First-principles data

We ran PET-OMat-S (machine-learned potential) on AlAuNiHf [P-3m1] and found that its B_0 is 143 GPa.
When In2SeS [P4/nmm] (superlattice period 2 + 2) is calculated with DFT-PBEsol, the B_0 is 62 GPa.
We ran MACE-MPA-0 (machine-learned potential) on Co2Ir3Zn3 [Pmmm] (superlattice period 1 + 1) and found that its B_0 is 187 GPa.
We ran PET-OMAD-S (machine-learned potential) on Au3Cu3Pt2 [P2/c] (superlattice period 2 + 2) and found that its B_0 is 183 GPa.
When Cd2SeS [P3m1] (superlattice period 3 + 3) is calculated with PET-OMAD-S (machine-learned potential), the B_0 is 55 GPa.
We ran PET-OMat-S (machine-learned potential) on CuIr2Zr [P4/mmm] and found that its B_0 is 211 GPa.
When Ga2Co3Mn [Cmmm] is calculated with PET-OMat-S (machine-learned potential), the B_0 is 169 GPa.
We ran MACE-MPA-0 (machine-learned potential) on CuFeSr2O4 [Amm2] (superlattice period 1 + 1) and found that its B_0 is 82 GPa.
We ran PET-MAD-S 1.6 (machine-learned potential) on CdMgGe2P4 [R3m] (superlattice period 1 + 1) and found that its B_0 is 60 GPa.
We ran SevenNet-l3i5 (machine-learned potential) on GaAlCu2O4 [P2/c] (superlattice period 2 + 2) and found that its B_0 is 158 GPa.
When Fe2CoPdNi4 [P4/mmm] (1 + 1 superlattice) is calculated with MACE-MPA-0 (machine-learned potential), the B_0 is 194 GPa.
When Gd2Ir3Rh3C2 [R-3m] (1 + 1 superlattice) is calculated with PET-OMat-S (machine-learned potential), the B_0 is 209 GPa.
When Pd4TeS [P-6m2] (superlattice period 1 + 1) is calculated with DFT-r2SCAN, the B_0 is 129 GPa.
When GaAlNi2Fe4 [P-4m2] (superlattice period 1 + 1) is calculated with PET-OMat-S (machine-learned potential), the B_0 is 167 GPa.
We ran EAM (force field) on AuPd3Fe2 [Cmmm] and found that its B_0 is 182 GPa.
We ran PET-OMat-S (machine-learned potential) on Co3MoNb4 [P4/mmm] and found that its B_0 is 172 GPa.
When HgCdSe2 [P-4m2] (superlattice period 1 + 1) is calculated with Stillinger-Weber (force field), the B_0 is 53 GPa.
We ran PET-MAD-S 1.6 (machine-learned potential) on Zr2Hf2CN2 [I-4m2] (superlattice period 1 + 1) and found that its B_0 is 183 GPa.
We ran PET-OMAD-S (machine-learned potential) on AgCdY2 [Fm-3m] and found that its B_0 is 63 GPa.
We ran PET-MAD-S 1.6 (machine-learned potential) on AlCsAsH [P3m1] and found that its B_0 is 36 GPa.
When Ga4P2AsSb [I-4] is calculated with GFN1-xTB (tight binding), the B_0 is 63 GPa.
When CrRu2Zn2 [I4/mmm] is calculated with MACE-MPA-0 (machine-learned potential), the B_0 is 161 GPa.
We ran PET-MAD-S 1.6 (machine-learned potential) on CdZnFr2As2 [P-6m2] (superlattice period 1 + 1) and found that its B_0 is 30 GPa.
When RhFeTi2 [Fm-3m] is calculated with MACE-MPA-0 (machine-learned potential), the B_0 is 173 GPa.
When Rh2MoTa [P4/mmm] (superlattice period 1 + 1) is calculated with DFT-PBEsol, the B_0 is 278 GPa.
When TiV2Mo [Immm] is calculated with PET-OMat-S (machine-learned potential), the B_0 is 160 GPa.
We ran BLYP on AlScCu2O4 [R-3m] (superlattice period 1 + 1) and found that its B_0 is 132 GPa.
When PbSnIn4Zn2Sr2 [P4mm] (superlattice period 1 + 1) is calculated with DFT-PBEsol, the B_0 is 44 GPa.
When NiAs-type AlP is calculated with DFT (LDA), the B_0 is 113 GPa. In the lab, AlP (F-43m) shows a bulk modulus of 95 GPa.
We ran PET-OMat-S (machine-learned potential) on GaAl2WTiHf [P2/m] (superlattice period 2 + 2) and found that its B_0 is 140 GPa.
When HfZrGe2 [P21/m] (4 + 4 superlattice) is calculated with SevenNet-l3i5 (machine-learned potential), the B_0 is 126 GPa.
We ran PET-OMat-S (machine-learned potential) on Pt2Co3Fe3 [P2_1/m] (superlattice period 2 + 2) and found that its B_0 is 202 GPa.